scheelite lutetium orthovanadate; r2SCAN meta-GGA; shear modulus: 67 GPa; Young's modulus: 177 GPa
perovskite MnVO3 in Pnma; r2SCAN meta-GGA; shear modulus: 99 GPa; Young's modulus: 257 GPa
Na2Ti3O7 in P21/m; r2SCAN meta-GGA; shear modulus: 46 GPa; Young's modulus: 121 GPa
Hg3CdSe4 in Pmn21; r2SCAN+rVV10; shear modulus: 12 GPa; Young's modulus: 35 GPa
Ti5Mn7 in P-3m1; r2SCAN meta-GGA; shear modulus: 69 GPa; Young's modulus: 151 GPa
ZnScGaO4 in P4122; r2SCAN+rVV10; shear modulus: 78 GPa; Young's modulus: 205 GPa
Lu6Zn23 in Fm-3m; r2SCAN meta-GGA; shear modulus: 49 GPa; Young's modulus: 125 GPa
GdRh2 in Fd-3m; r2SCAN meta-GGA; shear modulus: 62 GPa; Young's modulus: 165 GPa